{"formula": "uncovered (0001) face of ruthenium", "case": "band of the C-H stretch of CH3 bonded to two Ru (the lower in wavenumber of 2 such; one mode per cell) at the reacting site after the step AlMe3 → AlMe2* + Me*, 1.0 nm² cell", "xc": "rev-vdW-DF2", "remark": "the product may have lower forms", "mean internuclear distance r of the bonds taking part in the stretch [Å]": 1.172}
{"formula": "α-cristobalite SiO2(101) with a single-silanol density of 4.9 nm⁻²", "case": "band of the Si-O stretch of OH bonded to Hf and Si (one mode per cell) at the reacting site after the step Hf-O-H* + ZrCl4 → Hf-O-ZrCl3* + HCl (earlier: HfCl4 binds at O-H and loses Cl as HCl, then H2O replaces the grafted group's Cl with OH, releasing HCl (three times)), 1.6 nm² cell", "xc": "rev-vdW-DF2", "remark": "the product may have lower forms", "mean internuclear distance r of the bonds taking part in the stretch [Å]": 1.700}
{"formula": "uncovered (110) face of molybdenum", "case": "band of the antisymmetric C-H stretch of CH2 bonded to C and three Mo (one mode per cell) at the reacting site before the step Et* → CH2=CH2* + H* (earlier: Et is adsorbed alone), 1.1 nm² cell", "xc": "rev-vdW-DF2", "mean internuclear distance r of the bonds taking part in the stretch [Å]": 1.136}
{"formula": "OH/H-terminated Si(100)-(2×1) (one of each per dimer, all OH on the same side of the dimer row)", "case": "band of the Si-H stretch of SiH bonded to three Si (2 modes per cell) at the reacting site before the step O-H* + O-MoO2Cl* → (O)2MoO2* + HCl (earlier: MoO2Cl2 binds at O-H and loses Cl as HCl), 1.2 nm² cell", "xc": "rev-vdW-DF2", "mean internuclear distance r of the bonds taking part in the stretch [Å]": 1.505}
{"formula": "α-Al2O3(0001) surface without adsorbates", "case": "band of the Al-O stretch of O bonded to three Al and Hf (mixed with the Hf-O stretch of O bonded to Al and Hf; symmetric Hf-O stretch of O bonded to three Al and Hf; one mode per cell) at the reacting site after the step HfCl3* → HfCl2* + Cl* (earlier: HfCl4 dissociates at its bond to Cl), 1.4 nm² cell", "xc": "r²SCAN+rVV10", "remark": "other bonds also changed, which the equation doesn't show; the product may have lower forms", "mean internuclear distance r of the bonds taking part in the stretch [Å]": 1.853, "longitudinal Cartesian force constant between the bonded atoms [eV/Å²]": 6.9, "relative contribution of the named vibration to the band [%]": 33}
{"formula": "uncovered (111) face of aluminum", "case": "band of the C-H stretch of CH3 bonded to N (the lower in wavenumber of 2 such; one mode per cell) at the reacting site after the step SiMe3(NMe2) → SiMe3* + NMe2*, 1.1 nm² cell", "xc": "r²SCAN+rVV10", "remark": "the product may have lower forms", "mean internuclear distance r of the bonds taking part in the stretch [Å]": 1.104, "longitudinal Cartesian force constant between the bonded atoms [eV/Å²]": 26.5}
{"formula": "amorphous InGaZnO4 surface with 6.9 OH groups per nm²", "case": "band of the Al-Cl stretch of Cl bonded to Al (one mode per cell) at the reacting site before the step O-AlCl2* + H2O → O-AlCl(OH)* + HCl (earlier: AlCl3 monomer binds at O-H and loses Cl as HCl), 1.2 nm² cell", "xc": "rev-vdW-DF2", "remark": "one small patch, and a learned potential made the glass", "mean internuclear distance r of the bonds taking part in the stretch [Å]": 2.110}
{"formula": "β-Si3N4(0001) with 6.0 OH and 6.0 NH per nm²", "case": "band of the N-H stretch of hydrogen-bonded NH bonded to two Si (one mode per cell) at the reacting site after the step O-H* + Hf(NMe2)4 → O-Hf(NMe2)3* + HNMe2, 1.5 nm² cell", "xc": "r²SCAN+rVV10", "remark": "the product may have lower forms", "mean internuclear distance r of the bonds taking part in the stretch [Å]": 1.013, "longitudinal Cartesian force constant between the bonded atoms [eV/Å²]": 41.0, "d(H···O) [Å]": 2.19}
{"formula": "m-HfO2(-111) surface without adsorbates", "case": "band of the Hf-N stretch of N bonded to two C and Hf (mixed with the torsion of CH3 bonded to N; one mode per cell) at the reacting site after the step SiMe2(NMe2)2 → SiMe2(NMe2)* + NMe2*, 1.3 nm² cell", "xc": "rev-vdW-DF2", "remark": "the product may have lower forms", "mean internuclear distance r of the bonds taking part in the stretch [Å]": 2.088}